{"formula": "LuScPd", "sg": "C2/m", "xc": "r²SCAN", "modulus of rigidity [GPa]": 35, "tensile modulus [GPa]": 93}
{"formula": "Ni₄(NO₂)(NO₃)₇ (010) surface", "sg": "P1", "xc": "r2SCAN+U+rVV10", "surface formation energy [J/m^2]": 0.35}
{"formula": "Mo₃HSF₂₃", "sg": "I4mm", "xc": "optB86b-vdW", "mass per unit volume [g/cc]": 2.54, "formation energy ΔEcp relative to the most competing phases [meV/atom]": 69}
{"formula": "Pd5Pb3", "sg": "C2/c", "case": "(31-3) surface", "xc": "r²SCAN", "E_vac − EF [eV]": 4.32}